DFT results

Co4STe3 (space group P4mm) / TPSS (remark: doubtful: it includes the strain energy of another functional's geometry) / E_f: -0.10 eV/atom
In5PSb4 (space group R3m) / AM05 / E_f: -0.09 eV/atom